At the DFT (r2SCAN) level, GeSnC2 (P-6m2) shows a calculated direct band gap of 1.308 eV.

At the DFT (PBEsol) level, Li2NbOsS6 (R-3) (at 2 GPa) shows a unit-cell parameter a of 6.044 Å, a lattice parameter c of 15.75 Å, a mass per unit volume of 4.893 g/cm³, a mean nearest-neighbor separation of 2.348 Å, a shortest bond length from Nb to its first coordination sphere of 2.409 Å and a maximum first-shell Nb–neighbour separation r_max of 2.409 Å.

At the GFN1-xTB (tight binding) level, InGa2N3 (Cm, #8) shows an average volume per atom of 14.3 Å³ per atom.

According to DFT (r2SCAN), AuCu7In4 (P-3m1, #164) has an average volume per atom of 15.4 Å³ per atom.